formula & space group & theory & result \\
\hline
ordered Ta₀.₅Nb₁.₅O₃ & R-3, No. 148 & r2SCAN & magnetic moment per atom 0.0 μB per atom \\
Fe₂TaSi & Fm-3m, No. 225 & PBE & density ρ 10.63 g/cc; energy above the lowest-energy combination of other phases 78 meV/atom; cohesive energy (E_coh) 6.05 eV atom⁻¹; total DOS at the Fermi energy 0.35 per eV per atom \\